DFT results

Compound, Space group, System, Method, Remark, Result
1T-CrTe2, -, "2D sheet, 1 layer", PBE, -, total magnetic moment per atom 0.82 μB per atom
La5YO9, Cm, "N dopant on an O site (site 1 of 9), 1 in 18", SevenNet-0+D3(BJ) (machine-learned potential), -, substitution energy E_sub 5.02 eV
Ni2H, R-3m, "(11-20) surface, 3.8 Å film", PBE, -, total magnetic moment per atom 0.36 μB per atom
In2SeS, P6_3mc, "2D sheet, 1 layer", r²SCAN+D3(BJ), doubtful, CBM depth below vacuum 4.44 eV
InGaN2, P3m1, "neutral N vacancy (next to 1 Ga and 3 In), 36-atom cell, from the pure elements", PET-OMat-S (machine-learned potential), -, ΔEf 0.98 eV
ScInGa2O6, P-3m1, -, SevenNet-l3i5 (machine-learned potential), -, elastic stiffness coefficient c44 93.07 GPa
Ge3Si5, Pm, "C dopant on a Ge site (site 2 of 3), 1 in 12", PBEsol, doubtful, substitution energy E_sub 1.55 eV
Sb2SeTe2, Cm, "sheet, 1 layer", rev-vdW-DF2, doubtful, CBM depth below vacuum 4.71 eV
InAlPSb, R3m, "(11-20) surface, 4.2 Å film", LDA, -, average nearest-neighbour interatomic distance 2.438 Å; film thickness measured between the outermost atomic centers 3.186 Å; shortest nearest-neighbor distance 2.289 Å
LaScTa2O8, Cm, -, RPBE, doubtful: it includes the strain energy of another functional's geometry, E_f -2.99 eV/atom
MgAg3, I4/mmm, "Li dopant on a Mg site, 1 in 8", PBEsol, -, density of states N(E) averaged over approximately EF ± 0.4 eV 0.281 states/eV per atom
beta-CdIn2Se4, I-4, -, PBEsol+D3(BJ), -, directionally averaged hole effective mass (harmonic mean) 0.258 m_e
Ge5Si, Imm2, "(010) face, 6.0 Å film, hydrogen-capped", PBE, -, calculated E_gap 1.24 eV
γ-MoC, P-6m2, "neutral C vacancy, 36-atom cell", r²SCAN+rVV10+SOC, -, density of states N(E) averaged over approximately EF ± 0.4 eV 0.242 states/eV per atom
RuIr, C2/m, "(100) face, 17.5 Å film", PBEsol, -, density of states N(E) averaged over approximately EF ± 0.2 eV 1.054 states/eV per atom
Sc2InN3, Immm, "(001) face, 9.6 Å film", PBEsol, -, average nearest-neighbour interatomic distance 2.140 Å; film thickness measured between the outermost atomic centers 8.052 Å; shortest nearest-neighbor distance 2.110 Å
CoNiAl2, P4/mmm, "(110) surface, 8.2 Å film", WC, doubtful: it includes the strain energy of another functional's geometry, surface energy γ 1.97 J m⁻²
TiS2, P-3m1, "sheet, 1 layer", PBE+D3(BJ), -, cleavage energy 0.53 J m⁻²
CrF2, P2_1/c, "(001) face, 11.8 Å film", PBE, -, total magnetic moment per atom 1.33 μB per atom
InVO4, I41/a, -, PBEsol, -, E_f -2.08 eV/atom
LuAuGe, P6_3mc, "(11-20) face, 6.5 Å film", LDA, -, calculated E_gap 0.00 eV
Li2H2SeO5, P21, "N substituting for O (site 3 of 5), 10% N", PBEsol, -, total magnetic moment per cell 1 Bohr magnetons; maximum site-projected spin moment 0.552 Bohr magnetons
NaPF6, Fm-3m, "(001) face, 3.9 Å film", PBEsol, -, CBM depth below vacuum 1.95 eV
PbCdSSe, P3m1, "(11-20) face, 8.1 Å film", HSE06@PBE, -, calculated minimum direct band gap 2.125 eV